MgAl10O16 (space group R3m, rhombohedral), uniaxially strained by -0.8% along [1-100]; DFT (r2SCAN); theoretical minimum direct band gap: 5.676 eV